DFT results

SrRuIrGa2 (I-4m2), (100)-oriented surface, film thickness 12.7 Å by HSE03 → theoretical energy gap 0.00 eV